Calculated properties

[DFT-HSE06] baddeleyite-type HfO2, vacancy–lanthanum defect pair (V_O–La_Hf), charge 0, spin 1/2, on the O site with 3 Hf at a mean 2.08 Å, about C1 symmetry, nucleus: O with 3 Hf at 2.06 to 2.17 Å, 3.72 Å from the atom with the most spin: PAW-sphere p spin population of the atom = 0.007 electrons
[DFT-HSE06] wurtzite GaN, vacancy–fluorine defect pair (V_Ga–F_N), charge +2, spin 3/2, about Cs symmetry, nucleus: N with 3 Ga at 1.93 to 1.94 Å, with the most spin, mean of 3 alike (remark: a state with opposed spins is lower; the ground state is unsure): PAW-sphere p spin population of the atom = 0.549 electrons
[DFT-HSE06] monoclinic Ga2O3, substitutional phosphorus impurity at the oxygen site (P_O), charge 0, spin 1/2, on the O site with 3 Ga at a mean 1.91 Å, about Cs symmetry, nucleus: O with 3 Ga at 1.84 to 1.96 Å, 3.16 Å from the atom with the most spin, mean of 2 alike (remark: this charge is never the stable one): PAW-sphere p spin population of the atom = 0.018 electrons
[DFT-HSE06] alpha-quartz SiO2 (space group P3221), As on Si's site, charge 0, spin 1/2, about C2 symmetry, nucleus: O with 1 Si at 1.63 Å and 1 As at 1.74 Å, 1.74 Å from the atom with the most spin, mean of 2 alike (remark: this charge is never the stable one): PAW-sphere p spin population of the atom = 0.032 electrons
[DFT-HSE06] B1 MgO, magnesium vacancy (V_Mg), charge +1, spin 3/2, about C2v symmetry, nucleus: O with 5 Mg at 2.05 to 2.09 Å, 3.03 Å from the atom with the most spin, mean of 2 alike (remark: HSE06, which gave the structure, may spread the hole too far): PAW-sphere p spin population of the atom = 0.138 electrons
[DFT-HSE06] β-Si3N4 (space group P63/m), Ge on Si's site next to a vacancy of Si, charge -1, spin 1/2, about C1 symmetry, nucleus: N with 3 Si at 1.74 to 1.75 Å, 2.6 Å from the atom with the most spin: PAW-sphere p spin population of the atom = 0.065 electrons
[DFT-HSE06] α-Al2O3, substitutional iron impurity at the aluminum site (Fe_Al), charge 0, spin 5/2, about C3 symmetry, nucleus: O with 3 Al at 1.84 to 1.97 Å and 1 Fe at 1.92 Å, 1.92 Å from the atom with the most spin, mean of 3 alike: PAW-sphere p spin population of the atom = 0.102 electrons
[DFT-HSE06] monoclinic ZrO2 (space group P21/c), N on O's site next to a vacancy of O, charge 0, spin 1/2, on the O site with 4 Zr at a mean 2.21 Å and the O site with 3 Zr at a mean 2.09 Å, about C1 symmetry, nucleus: O with 4 Zr at 2.17 to 2.29 Å, 6.12 Å from the atom with the most spin: PAW-sphere p spin population of the atom = 0.004 electrons
[DFT-HSE06] Si2N2O (space group No. 36), hydrogen–phosphorus defect pair (H_i–P_Si), charge -1, spin 1/2, about C1 symmetry, nucleus: O with 1 P at 1.63 Å and 1 Si at 1.64 Å, 1.63 Å from the atom with the most spin (remark: this charge is never the stable one): PAW-sphere p spin population of the atom = 0.036 electrons
[DFT-HSE06] wurtzite AlN, substitutional arsenic impurity at the aluminum site (As_Al), charge +1, spin 1/2, about Cs symmetry, nucleus: N with 3 Al at 1.88 to 1.91 Å and 1 As at 2.04 Å, with the most spin (remark: this charge is never the stable one): PAW-sphere p spin population of the atom = 0.171 electrons
[DFT-HSE06] InGaZnO4 (space group No. 10), nitrogen–lithium defect pair (N_O–Li_Zn), Ga and Zn ordered in rows, charge +3, spin 1/2, on the O site with 2 Ga and 2 Zn at a mean 1.99 Å, about C1 symmetry, nucleus: Li with 2 O at 1.74 to 1.80 Å, 1 N at 1.86 Å and 1 Ga at 2.59 Å, part of the defect, 1.86 Å from the atom with the most spin: PAW-sphere p spin population of the atom = 0.005 electrons
[DFT-HSE06] ordered Hf0.5Zr0.5O2 (space group No. 7), substitutional magnesium impurity at the hafnium site (Mg_Hf), polar orthorhombic phase, Hf and Zr in alternate (001) planes, charge -1, spin 1/2, about C1 symmetry, nucleus: O with 1 Hf at 1.99 Å, 1 Zr at 2.08 Å and 1 Mg at 2.16 Å, 2.67 Å from the atom with the most spin: PAW-sphere p spin population of the atom = 0.031 electrons